{"compound": "La1 Li1 Ni1", "space_group": "P-62m", "system": "ε = -3.6% along [0001], all other strain components zero", "method": "PBE", "average DOS within approximately ±0.2 eV of the Fermi level [states/eV per atom]": 0.632, "total energy per atom referenced to zero strain [meV/atom]": 7.218, "uniaxial normal stress (compression negative) [GPa]": -2.973}
{"compound": "Co1 Ni3 Si4", "space_group": "Pm", "system": "uniaxial strain ε = +3% along [010]", "method": "PBEsol", "average DOS within approximately ±0.2 eV of the Fermi level [states/eV per atom]": 0.295}
{"compound": "full-Heusler MnFe2Si", "system": "ε = +2% along [111], all other strain components zero", "method": "PBE", "average DOS within approximately ±0.2 eV of the Fermi level [states/eV per atom]": 1.010, "mean magnitude of the group velocity on the Fermi surface [10⁵ m/s]": 1.309, "spin polarisation of the electronic states near the Fermi level [%]": 98.17, "maximum site-projected spin moment [Bohr magnetons]": 2.462}
{"compound": "Cu2AgZn", "space_group": "Fm-3m", "method": "r2SCAN", "average DOS within approximately ±0.2 eV of the Fermi level [states/eV per atom]": 0.276, "mean magnitude of the group velocity on the Fermi surface [10⁵ m/s]": 12.90, "elastic modulus C11 [GPa]": 129.3, "elastic modulus C12 [GPa]": 130.5, "elastic modulus C44 [GPa]": 64.97}
{"compound": "Au1 Co1 Ge2 Mn2", "space_group": "P-6m2", "method": "PBEsol", "remark": "not the ground state", "average DOS within approximately ±0.2 eV of the Fermi level [states/eV per atom]": 0.805, "spin polarisation of the electronic states near the Fermi level [%]": -14.46, "maximum site-projected spin moment [Bohr magnetons]": 2.912}
{"compound": "PdIrGe", "space_group": "P4/nmm", "system": "on the lattice of PdNiGe", "method": "PBEsol", "average DOS within approximately ±0.2 eV of the Fermi level [states/eV per atom]": 0.627}
{"compound": "Ag6 Al1 As1", "space_group": "Pmm2", "method": "r2SCAN+rVV10", "average DOS within approximately ±0.2 eV of the Fermi level [states/eV per atom]": 0.259}
{"compound": "ScIn2P2As", "space_group": "P-6m2", "system": "at 1.5 GPa", "method": "optB88-vdW", "average DOS within approximately ±0.2 eV of the Fermi level [states/eV per atom]": 0.154}